Simulation summary

At the PET-OMat-S (machine-learned potential) level, AgAu3Sb4Te4 [Cm] (remark: doubtful: it relaxed to a cell whose proportions differ from the given one's by over 8%) shows a transverse acoustic velocity vT in polycrystalline form of 1.342 km s⁻¹ and a Debye temperature (elastic) of 144.4 K.
According to MACE-MPA-0 (machine-learned potential), Sc8Si4CN [Cmmm] has a transverse acoustic velocity vT in polycrystalline form of 4.231 km s⁻¹ and a Debye temperature (elastic) of 533.1 K.